Relaxed structures from a DFT study of Mg on Al's site at the Al core of the 30° Shockley partial in AlAs (F-43m)

They can include metastable forms and reference structures, such as a clean host or a free molecule. Learned potentials proposed many of the starting structures, and made any amorphous part.

The defect in the dipole's cell (Al287As288Mg, charge +1), relaxed in r2SCAN:
576
Lattice="21.4726 -19.6914 0.9582 20.3661 19.6914 -0.876 0 0 16.0645" pbc="T T T"
As 12.512 9.415 -0.37
Al 14.849 10.226 -0.254
Al 28.767 10.236 -0.314
As 17.217 6.141 -0.2
As 24.185 6.131 -0.164
Al 19.541 6.951 -0.166
Al 26.493 6.953 -0.215
As 19.513 9.409 -0.187
As 26.463 9.407 -0.229
Al 21.833 10.223 -0.18
As 14.875 12.692 -0.236
As 21.834 12.682 -0.151
Al 17.209 13.507 -0.162
Al 24.148 13.498 -0.179
As 21.942 2.854 -0.077
Al 17.287 3.686 -0.13
Al 24.249 3.674 -0.095
As 17.275 15.968 -0.084
As 24.17 15.957 -0.108
Al 19.609 16.805 -0.056
Al 15.24 0.417 0.045
Al 22.067 0.399 0.046
As 12.995 -0.46 0.129
As 19.759 -0.417 0.057
Al 19.899 -2.871 0.173
Al 13.015 -2.923 0.281
Al 26.883 -2.881 0.25
As 29.333 -6.967 0.396
As 31.674 -3.619 0.397
Al 10.743 -6.307 0.463
Al 31.661 -6.104 0.488
As 10.778 -3.896 0.469
As 8.401 -7.014 0.59
Al 6.103 -2.901 0.706
Al 34.031 -2.824 0.799
As 6.152 -0.428 0.844
Al 3.913 0.444 0.946
As 41.276 -0.422 1.044
As 34.17 -0.357 1.113
Al 38.979 0.415 1.098
As 4.239 2.886 1.199
Al 6.599 3.685 1.27
Al 34.541 3.751 1.45
As 6.654 6.145 1.374
As 34.584 6.199 1.498
As 32.226 3.034 1.632
Al 9 6.93 1.558
Al 11.345 10.258 1.616
As 11.441 2.819 1.667
As 13.707 6.137 1.714
Al 29.938 7.036 1.682
As 29.932 9.475 1.687
As 9.598 -0.614 1.754
Al 13.764 3.679 1.789
As 27.657 6.148 1.789
Al 23.023 6.948 1.844
Al 16.039 6.952 1.794
As 16.022 9.412 1.765
As 22.992 9.405 1.826
Al 18.35 10.227 1.819
Al 25.305 10.22 1.788
As 18.365 12.688 1.847
As 25.298 12.676 1.813
As 18.458 2.861 1.902
As 25.414 2.859 1.921
Al 20.775 3.676 1.92
Al 27.715 3.688 1.853
As 20.707 6.133 1.851
Al 20.688 13.508 1.866
As 20.741 15.969 1.944
Al 23.061 16.803 1.927
As 30.058 -0.434 1.981
As 16.308 -0.414 2.108
As 23.23 -0.427 2.073
Al 11.787 0.404 2.056
Al 18.612 0.409 2.067
Al 25.523 0.403 2.064
As 18.76 -16.815 2.185
Al 21.078 -15.985 2.154
As 21.144 -13.526 2.239
As 21.071 -3.695 2.191
Al 16.438 -2.87 2.214
Al 23.386 -2.881 2.201
Al 16.527 -12.686 2.296
Al 23.468 -12.709 2.252
As 16.529 -10.232 2.327
As 23.489 -10.249 2.283
Al 18.843 -9.42 2.283
Al 25.816 -9.437 2.33
As 18.818 -6.964 2.27
As 25.806 -6.976 2.305
Al 21.134 -6.151 2.256
As 14.14 -3.703 2.309
As 28.087 -3.699 2.292
Al 30.406 -2.842 2.332
Al 32.193 0.679 2.292
Al 14.181 -6.161 2.35
Al 28.132 -6.158 2.378
Al 9.564 -3.015 2.394
As 30.495 -10.283 2.476
Al 11.892 -9.442 2.464
As 11.879 -6.996 2.496
As 32.837 -6.953 2.523
Al 7.239 -6.206 2.611
Al 35.179 -6.16 2.715
As 7.253 -3.755 2.664
Al 7.501 0.415 2.732
As 35.235 -3.692 2.786
Al 37.592 -2.885 2.884
As 2.847 -0.424 2.962
Al 0.559 0.421 3.01
As 37.802 -0.427 3.071
Al 35.503 0.392 3.127
As 7.82 2.824 3.264
As 35.665 2.864 3.416
Al 33.432 7.002 3.529
Al 10.189 3.59 3.608
As 10.182 6.073 3.595
As 12.513 9.413 3.646
Al 31.14 3.831 3.684
As 31.103 6.262 3.67
Al 12.511 6.937 3.699
Al 28.773 10.256 3.709
As 14.944 2.857 3.837
As 17.211 6.133 3.817
Al 26.497 6.962 3.799
As 19.514 9.409 3.83
As 26.469 9.418 3.788
Al 14.847 10.23 3.759
Al 21.835 10.227 3.836
As 14.869 12.697 3.774
Al 24.162 13.51 3.836
As 21.949 2.858 3.94
As 28.889 2.863 3.852
Al 17.275 3.675 3.891
Al 24.254 3.68 3.919
As 24.189 6.137 3.854
Al 19.537 6.949 3.851
As 21.845 12.688 3.864
Al 17.203 13.508 3.854
As 17.261 15.97 3.933
As 24.217 15.975 3.907
Al 28.994 0.39 4.029
Al 19.593 16.803 3.961
As 19.793 -0.419 4.074
As 26.694 -0.424 4.089
Al 15.084 0.41 4.082
Al 22.088 0.404 4.071
As 22.226 -16.81 4.155
Al 17.605 -15.987 4.206
Al 24.557 -15.982 4.171
As 17.606 -3.695 4.219
As 24.571 -3.699 4.228
Al 19.912 -2.874 4.191
As 12.747 -0.427 4.192
As 17.669 -13.525 4.287
As 24.628 -13.523 4.262
Al 19.986 -12.703 4.254
Al 26.962 -12.71 4.33
As 20 -10.242 4.288
Al 15.375 -9.424 4.347
Al 22.322 -9.427 4.288
As 15.353 -6.972 4.341
As 22.304 -6.968 4.272
Al 17.661 -6.151 4.28
Al 24.628 -6.157 4.299
Al 12.956 -2.881 4.302
Al 26.891 -2.874 4.267
As 13.069 -10.25 4.437
As 26.995 -10.244 4.35
As 29.343 -6.952 4.408
As 31.703 -3.593 4.397
Al 29.33 -9.43 4.458
Al 10.687 -6.143 4.488
Al 31.671 -6.087 4.496
As 10.644 -3.654 4.5
As 8.391 -6.985 4.612
Al 6.174 -2.899 4.718
Al 34.085 -2.861 4.801
As 6.438 -0.433 4.812
Al 4.098 0.414 4.934
Al 32.292 0.672 4.893
As 41.222 -0.424 5.067
Al 38.933 0.418 5.113
As 34.437 -0.443 5.184
As 4.268 2.871 5.206
Al 6.616 3.676 5.268
As 6.664 6.14 5.378
Al 34.577 3.77 5.451
As 34.598 6.212 5.517
Al 9.005 6.933 5.567
Al 11.346 10.261 5.629
As 11.397 2.789 5.708
As 32.292 3.003 5.662
As 13.695 6.12 5.734
Al 29.948 7.02 5.693
As 29.936 9.461 5.701
Al 13.74 3.654 5.815
Al 27.717 3.69 5.842
As 27.659 6.148 5.8
Al 16.03 6.944 5.809
As 16.018 9.407 5.778
As 22.989 9.405 5.842
Al 18.347 10.224 5.833
Al 25.302 10.217 5.804
As 25.291 12.671 5.835
As 18.462 2.862 5.915
As 25.419 2.859 5.934
Al 20.777 3.679 5.933
As 20.706 6.134 5.867
Al 23.021 6.949 5.858
As 18.365 12.686 5.859
Al 20.689 13.508 5.878
Al 23.065 16.809 5.928
As 30.307 -0.356 6.033
As 20.745 15.97 5.951
As 16.323 -0.421 6.062
As 23.251 -0.422 6.098
Al 18.619 0.409 6.053
Al 25.552 0.404 6.081
As 18.752 -16.813 6.197
Al 21.072 -15.981 6.17
As 21.079 -3.69 6.213
Al 16.437 -2.876 6.214
Al 23.396 -2.877 6.22
As 21.142 -13.521 6.254
Al 16.54 -12.678 6.311
Al 23.465 -12.697 6.268
As 16.535 -10.226 6.349
As 23.493 -10.237 6.298
Al 18.849 -9.415 6.302
Al 25.822 -9.425 6.347
As 18.822 -6.959 6.292
As 25.821 -6.961 6.32
Al 14.184 -6.169 6.349
Al 21.139 -6.147 6.275
As 14.139 -3.713 6.286
As 28.125 -3.671 6.3
Al 30.451 -2.802 6.335
Al 11.658 0.391 6.274
Al 11.893 -9.451 6.443
As 11.881 -7.006 6.441
Al 28.151 -6.138 6.391
As 30.497 -10.28 6.488
As 32.837 -6.949 6.536
Al 7.232 -6.213 6.643
Al 9.535 -3.01 6.633
Al 35.184 -6.174 6.739
As 7.229 -3.768 6.721
As 35.241 -3.709 6.818
Al 37.594 -2.887 6.912
As 2.872 -0.415 6.908
Al 0.576 0.423 6.98
Al 7.369 0.44 6.955
As 37.819 -0.428 7.131
Al 35.55 0.45 7.175
As 9.54 -0.605 7.255
As 7.781 2.859 7.3
As 35.689 2.899 7.435
Al 33.434 7.018 7.541
Al 10.166 3.608 7.638
As 10.174 6.087 7.613
Al 31.125 3.781 7.664
As 31.12 6.222 7.679
Al 12.507 6.941 7.715
As 12.512 9.417 7.661
Al 28.766 10.237 7.722
As 17.215 6.143 7.832
Al 26.492 6.952 7.812
As 19.511 9.411 7.846
As 26.462 9.406 7.802
Al 14.85 10.224 7.777
As 14.877 12.688 7.794
As 14.965 2.859 7.85
As 28.869 2.89 7.867
Al 17.284 3.688 7.902
Al 24.251 3.678 7.931
As 24.184 6.133 7.868
Al 19.539 6.953 7.866
Al 21.831 10.225 7.853
As 21.832 12.684 7.882
Al 17.21 13.506 7.871
Al 24.146 13.5 7.854
As 24.169 15.959 7.925
Al 29.061 0.446 7.996
As 21.944 2.856 7.953
As 17.276 15.969 7.952
Al 19.612 16.805 7.978
As 19.762 -0.415 8.091
As 26.767 -0.415 8.091
Al 15.236 0.417 8.077
Al 22.071 0.401 8.082
As 22.231 -16.809 8.163
Al 17.633 -15.974 8.229
Al 24.564 -15.983 8.175
As 17.59 -3.687 8.236
As 24.593 -3.688 8.243
Al 19.9 -2.87 8.206
As 12.992 -0.46 8.161
As 17.679 -13.516 8.306
As 24.631 -13.523 8.269
Al 19.995 -12.696 8.273
Al 26.967 -12.719 8.34
As 20.009 -10.237 8.305
Al 22.329 -9.421 8.305
As 22.315 -6.962 8.288
Al 17.652 -6.145 8.297
Al 24.639 -6.148 8.315
Al 13.014 -2.923 8.313
Al 26.919 -2.871 8.279
As 26.996 -10.251 8.364
Al 15.367 -9.417 8.364
As 15.338 -6.962 8.36
As 29.34 -6.955 8.425
As 31.689 -3.608 8.417
As 13.05 -10.223 8.453
Al 29.33 -9.435 8.473
Al 10.742 -6.307 8.495
Al 31.67 -6.102 8.516
As 10.777 -3.896 8.501
As 8.399 -7.013 8.625
Al 6.101 -2.898 8.74
Al 34.055 -2.893 8.816
As 6.15 -0.426 8.877
Al 3.912 0.445 8.98
As 34.336 -0.426 9.139
As 41.291 -0.423 9.079
Al 39.002 0.421 9.131
As 4.237 2.887 9.231
Al 6.598 3.686 9.302
As 6.654 6.146 9.405
Al 34.607 3.775 9.477
As 34.593 6.214 9.53
Al 32.274 0.667 9.625
Al 9 6.93 9.589
Al 11.345 10.257 9.648
As 11.44 2.819 9.699
As 32.279 3.047 9.697
As 13.706 6.138 9.746
Al 29.95 7.013 9.698
As 29.938 9.456 9.712
As 9.596 -0.614 9.787
Al 13.763 3.68 9.821
As 27.659 6.151 9.815
Al 16.038 6.954 9.827
As 16.02 9.414 9.799
Al 25.303 10.22 9.818
As 25.296 12.676 9.845
As 18.456 2.862 9.932
As 25.414 2.858 9.945
Al 20.773 3.679 9.948
Al 27.705 3.697 9.878
As 20.705 6.134 9.882
Al 23.02 6.95 9.874
As 22.99 9.406 9.857
Al 18.349 10.227 9.852
As 18.363 12.688 9.881
Al 20.687 13.508 9.9
As 20.74 15.969 9.98
Al 23.06 16.803 9.961
As 16.304 -0.414 10.139
As 23.262 -0.422 10.091
As 30.194 -0.407 10.103
Al 11.786 0.405 10.088
Al 18.607 0.41 10.096
Al 25.566 0.404 10.074
As 18.769 -16.809 10.22
Al 21.086 -15.98 10.188
As 21.081 -3.69 10.22
Al 16.437 -2.87 10.245
Al 23.398 -2.876 10.229
As 21.149 -13.521 10.271
Al 16.541 -12.679 10.329
Al 23.472 -12.703 10.283
As 23.495 -10.242 10.315
Al 18.849 -9.416 10.315
As 18.823 -6.96 10.301
As 25.819 -6.964 10.337
Al 21.14 -6.146 10.286
As 14.139 -3.705 10.341
As 28.121 -3.677 10.327
As 16.533 -10.227 10.359
Al 25.823 -9.428 10.362
Al 14.18 -6.163 10.381
Al 28.149 -6.147 10.413
Al 9.563 -3.015 10.427
Al 30.463 -2.868 10.392
As 30.494 -10.283 10.506
Al 11.893 -9.446 10.493
As 11.879 -7 10.526
As 32.835 -6.953 10.558
Al 7.237 -6.204 10.643
As 7.252 -3.754 10.697
Al 35.182 -6.176 10.75
As 35.238 -3.712 10.825
Al 7.5 0.416 10.765
Al 37.59 -2.887 10.919
As 2.847 -0.424 10.998
Al 0.559 0.421 11.049
As 37.81 -0.423 11.098
Al 35.54 0.451 11.19
As 7.819 2.825 11.296
As 35.678 2.905 11.471
Al 10.189 3.59 11.64
As 10.181 6.073 11.627
Al 33.437 7 11.568
As 31.11 6.238 11.689
Al 12.511 6.937 11.732
As 12.512 9.413 11.679
Al 28.775 10.251 11.732
Al 31.1 3.805 11.753
As 17.211 6.133 11.85
Al 26.495 6.963 11.828
As 26.469 9.418 11.816
Al 14.846 10.23 11.796
As 14.865 12.698 11.817
As 14.943 2.857 11.869
As 28.852 2.88 11.891
Al 17.275 3.676 11.922
Al 24.249 3.681 11.946
As 24.188 6.137 11.881
Al 19.536 6.949 11.884
As 19.514 9.409 11.863
Al 21.835 10.226 11.869
As 21.845 12.688 11.897
Al 17.2 13.509 11.888
Al 24.162 13.509 11.869
As 24.217 15.974 11.94
As 21.945 2.857 11.965
As 17.255 15.972 11.971
Al 19.589 16.802 11.996
As 19.793 -0.419 12.096
As 26.715 -0.424 12.105
Al 15.083 0.409 12.114
Al 22.09 0.403 12.083
Al 29.002 0.434 12.113
As 22.226 -16.81 12.191
Al 17.626 -15.974 12.247
Al 24.557 -15.982 12.205
As 17.606 -3.695 12.249
Al 19.913 -2.874 12.219
As 12.747 -0.428 12.224
As 17.677 -13.514 12.324
As 24.627 -13.524 12.295
Al 19.993 -12.697 12.287
As 20.004 -10.238 12.32
Al 22.325 -9.424 12.319
As 22.306 -6.965 12.303
Al 17.662 -6.15 12.311
Al 24.63 -6.156 12.331
As 24.577 -3.696 12.258
Al 12.956 -2.882 12.333
Al 26.899 -2.879 12.303
Al 26.961 -12.712 12.362
As 26.993 -10.248 12.383
Al 15.375 -9.424 12.38
As 15.353 -6.972 12.372
As 29.339 -6.959 12.445
As 13.068 -10.251 12.468
Al 29.329 -9.436 12.49
Al 10.687 -6.146 12.519
Al 31.669 -6.099 12.539
As 10.644 -3.656 12.531
As 31.703 -3.608 12.465
As 8.392 -6.99 12.638
Al 6.174 -2.898 12.751
Al 34.092 -2.866 12.84
As 6.438 -0.433 12.845
Al 4.098 0.413 12.969
As 34.409 -0.451 13.123
As 41.212 -0.424 13.103
Al 38.92 0.416 13.158
As 4.268 2.869 13.239
Al 6.616 3.675 13.301
As 6.663 6.138 13.41
Al 34.564 3.798 13.516
As 34.605 6.236 13.56
Al 9.004 6.93 13.599
As 11.397 2.789 13.74
As 32.269 3.097 13.719
Al 29.947 7.019 13.72
As 29.935 9.461 13.723
Al 11.344 10.257 13.664
Al 13.741 3.654 13.847
As 13.695 6.119 13.766
As 27.655 6.155 13.83
Al 16.03 6.944 13.843
As 16.017 9.407 13.813
Al 25.303 10.216 13.836
As 18.463 2.861 13.946
Al 27.691 3.7 13.901
As 20.708 6.132 13.898
Al 23.023 6.946 13.89
As 22.99 9.403 13.874
Al 18.347 10.224 13.866
As 18.364 12.686 13.891
As 25.293 12.67 13.866
Al 20.688 13.508 13.911
Mg 32.32 0.615 14.007
As 25.401 2.857 13.961
Al 20.778 3.676 13.964
As 20.744 15.969 13.983
Al 23.064 16.808 13.961
As 30.082 -0.461 14.134
As 16.326 -0.421 14.092
As 23.229 -0.427 14.112
Al 18.622 0.408 14.08
Al 25.524 0.4 14.092
As 18.75 -16.816 14.24
Al 21.07 -15.984 14.207
As 21.074 -3.693 14.242
Al 16.438 -2.876 14.245
Al 23.389 -2.88 14.247
As 21.138 -13.525 14.289
Al 16.546 -12.667 14.349
Al 23.461 -12.705 14.301
As 23.484 -10.247 14.331
Al 18.85 -9.412 14.335
As 18.821 -6.958 14.323
Al 21.137 -6.149 14.306
As 14.14 -3.712 14.318
As 28.08 -3.72 14.344
Al 11.659 0.39 14.307
As 16.537 -10.217 14.382
Al 25.812 -9.441 14.38
As 25.8 -6.983 14.354
Al 14.184 -6.168 14.381
Al 28.127 -6.174 14.43
Al 30.395 -2.866 14.402
As 30.495 -10.284 14.521
Al 11.892 -9.451 14.476
As 11.881 -7.006 14.472
As 32.833 -6.956 14.576
Al 7.234 -6.216 14.672
Al 9.537 -3.011 14.664
Al 35.174 -6.164 14.781
As 7.231 -3.771 14.751
As 35.222 -3.7 14.873
Al 37.577 -2.888 14.948
As 2.869 -0.416 14.941
Al 0.57 0.42 15.015
Al 7.37 0.44 14.988
As 37.779 -0.429 15.167
Al 35.489 0.417 15.208
As 9.542 -0.606 15.287
As 7.782 2.859 15.333
As 35.666 2.879 15.478
As 10.174 6.086 15.646
Al 33.422 7.024 15.585
Al 10.167 3.608 15.67
Al 31.095 3.831 15.717
As 31.095 6.265 15.726
Al 12.508 6.939 15.748
As 14.967 2.859 15.882
As 28.848 2.88 15.896
As 26.643 -0.431 16.128
Al 28.914 0.416 16.052
As 22.231 -16.813 16.197
Al 24.563 -15.986 16.209
Al 17.609 -15.984 16.265
As 17.672 -13.523 16.341
As 24.629 -13.528 16.302
Al 19.987 -12.703 16.307
As 20.002 -10.244 16.338
Al 22.321 -9.43 16.338
As 22.302 -6.972 16.321
Al 24.624 -6.162 16.348
Al 17.651 -6.145 16.33
As 17.588 -3.688 16.268
As 24.565 -3.704 16.276
Al 26.965 -12.724 16.373
As 26.992 -10.258 16.397
Al 15.365 -9.415 16.399
As 15.337 -6.96 16.393
As 13.048 -10.217 16.489
Al 29.326 -9.442 16.507
